Simulation summary

At the PBE level, Ca4SnPbO8 [P2/m] (-3% biaxial strain in the (100) plane, other dimensions held) shows a total energy per atom referenced to zero strain of 22.99 meV per atom and an average in-plane normal stress (+ tensile, − compressive) of -9.037 GPa.